Simulation summary

r²SCAN+U shifted to the HSE06 gap run on orthorhombic Ca2CrO4 (space group No. 33) finished: refractive index n (λ → ∞) = 1.95, ion-clamped dielectric constant = 3.82, RI at 589 nm = 2.00, long-wavelength Δn = 0.024, 589 nm birefringence = 0.025, νd = 27
r²SCAN+rVV10 shifted to the HSE06 gap run on BaAgI3 (space group C2/m) finished: refractive index n (λ → ∞) = 2.06, ion-clamped dielectric constant = 4.26, RI at 589 nm = 2.14, long-wavelength Δn = 0.048, 589 nm birefringence = 0.058, νd = 19
r²SCAN+rVV10 shifted to the HSE06 gap run on CuPuCl6 (space group C2/m) finished: refractive index n (λ → ∞) = 1.98, ion-clamped dielectric constant = 3.91, RI at 589 nm = 2.08, long-wavelength Δn = 0.180, 589 nm birefringence = 0.259, absorption threshold for vertical transitions at α = 1 μm⁻¹ = 2.94 eV
r²SCAN+U shifted to the HSE06 gap run on trigonal Ba3CoTa2O9 (space group No. 164) finished: refractive index n (λ → ∞) = 2.10, ion-clamped dielectric constant = 4.40, RI at 589 nm = 2.15, long-wavelength Δn = 0.015, 589 nm birefringence = 0.016, νd = 31
r²SCAN shifted to the HSE06 gap run on monoclinic Li4GaSbO6 (space group No. 5) finished: refractive index n (λ → ∞) = 1.80, ion-clamped dielectric constant = 3.22, RI at 589 nm = 1.82, long-wavelength Δn = 0.035, 589 nm birefringence = 0.036, νd = 53
r²SCAN+rVV10 shifted to the HSE06 gap run on Na2AuSb (space group Cmcm) finished: refractive index n (λ → ∞) = 3.78, ion-clamped dielectric constant = 14.3, RI at 589 nm = 4.19, long-wavelength Δn = 1.696, 589 nm birefringence = 2.511, absorption threshold for vertical transitions at α = 1 μm⁻¹ = 1.02 eV
r²SCAN+rVV10 shifted to the HSE06 gap run on triclinic C22H28N2NiO10 (space group No. 2) finished: refractive index n (λ → ∞) = 1.74, ion-clamped dielectric constant = 3.03, RI at 589 nm = 1.79, long-wavelength Δn = 0.444, 589 nm birefringence = 0.504, νd = 21
r²SCAN shifted to the HSE06 gap run on monoclinic LiCuZrS3 (space group No. 11) finished: refractive index n (λ → ∞) = 2.99, ion-clamped dielectric constant = 8.91, RI at 589 nm = 3.40, long-wavelength Δn = 0.445, 589 nm birefringence = 0.722, absorption threshold for vertical transitions at α = 1 μm⁻¹ = 1.36 eV